With r²SCAN+U+rVV10, we obtain for IrFeBr6 (P-31c) a rms displacement along one axis at 298 K (Fe) of 0.119 Å, a rms displacement along one axis at 298 K (Ir) of 0.101 Å and a rms displacement along one axis at 298 K (Br) of 0.123 Å.